Simulation summary

[mBJ] CdS [R3m]: theoretical band gap = 2.63 eV; vs experimental value: CdS (phase not stated): band gap = 2.4 eV (bulk macrocrystals)